DFT results

HfOS [P-4m2]; GW (G0W0@PBEsol); calculated min. direct gap 2.880 eV
rhombohedral AgScO2 [R3m]; DFT (PBE); cell volume per atom 13.6 A^3/atom